According to r²SCAN+rVV10, tetragonal Sn4PdNiOs2Ta4 [I-4] (under biaxial strain of +1.5% in the (001) plane) has a mean electron mass of 0.74 m_e.

At the PBEsol level, orthorhombic CuCoBa4Si6 [Fmm2] shows a net moment of 0.1 μB/atom.

According to r²SCAN+rVV10, monoclinic AlGa2ScN4 [Pm] (at 4 GPa) has a calculated smallest direct gap of 3.314 eV.

According to r2SCAN, orthorhombic Sc6Lu2SbAs7 [Imm2] (-1% strain applied along the [010] axis) has a volume of 22 Å³/atom.